When one NH3 molecule in a-SiO2 with a low mass density (single-cell bottleneck in a ring containing 9 silicon and 9 oxygen atoms, center-to-nearest-atom distance 2.26 Å in the pristine glass, closest approach 2.16 Å between H and O) is calculated with r2SCAN+rVV10 (remark: not checked against measurements; the glass is a bond-switching model; a lower path may be missing), the barrier to permeation (highest point of the easiest path through the glass, relative to the free gas) is 0.18 eV, the barrier to diffusion (highest point of the easiest path through the glass, relative to the lowest site) is 0.95 eV and the zero-point correction to the barrier to permeation is 0.10 eV.

When Sn on Al's site in wurtzite AlN in P63mc (in its lowest form at each charge) is calculated with r2SCAN (remark: not checked against measurements), the transition level above valence band (+1/-1) is 3.92 eV, the pressure coefficient of the transition level's height above the valence band (+1/-1) is 20 meV/GPa and the pressure coefficient of the transition level's depth below the conduction band (+1/-1) is 22 meV/GPa.

When the polar Pca2₁ phase of HfO2 with 6.25 cat.% La and 6.25 cat.% Ta (cell and ions relaxed to zero stress, single Hf28La2Ta2O64 SQS cell, single-domain state, 1 along the long axis, 3 along P measured from the fluorite phase) is calculated with LDA (remark: not checked against measurements), the piezoelectric constant e33 is -1.64 C/m², the piezoelectric constant e31 is -1.42 C/m², the piezoelectric constant e32 is -1.33 C/m², the piezoelectric constant e15 is -0.16 C/m² and the piezoelectric constant e24 is 0.75 C/m².

When a substitutional chlorine impurity (Cl_O) in amorphous In-Ga-Zn-O of composition In:Ga:Zn = 2:1:2 (on the oxygen site formerly bound to gallium at 1.94 Å, zinc at 1.98 and 1.99 Å and indium at 2.22 Å, Fermi energy at the conduction band edge, with respect to ½Cl2 and ½O2) is calculated with HSE06 (remark: a learned potential made the glass; not checked against measurements; one site in one model; in a larger cell the conduction band may take its electrons; includes a lasting rearrangement of the glass), the formation energy (charge -1) is 3.75 eV.